Computed values

1. niobium-doped WS2 with a dopant concentration of 10^20.43 cm⁻³, grown at 1100 °C and anion share 0.85: HSE06 defect energies with mass action log₁₀(p/cm⁻³) 20.43, μ − μ_sat -0.180 eV
2. 3C-SiC, doped with 10^20.5 cm⁻³ Al, grown at 1400 °C with anion share 0.9 and 10^−1 bar of hydrogen: VASP (PBEsol with hybrid band edges) (remark: hydrogen from H2 or its compound with the anion, whichever gives it the lower chemical potential) log₁₀(p/cm⁻³) 20.06, log10 of the compensating charge concentration in cm⁻³ 20, μ − μ_sat 0.820 eV